[r2SCAN ΔSCF on r2SCAN+rVV10 geometries] adsorbate-free W(110), surface W atom (bonded to H and 10 W; level with the adsorbate-free surface's top heavy atom; one of 2 alike) beside reacted trisilylamine (split into H8NSi3 (on W) and H (on W)), 0.88 nm⁻² coverage (remark: its lab check passed, but had no case like this; other products may be lower): core-level W 4f7/2 binding energy (from the Fermi level, calibrated to one measured line) = 31.21 eV, core-level W 4f7/2 binding-energy shift (relative to the substrate's own line) = -0.18 eV, initial-state part of the W 4f7/2 shift (relative to the substrate's own line) = -0.03 eV, final-state (screening) part of the W 4f7/2 shift (relative to the substrate's own line) = -0.15 eV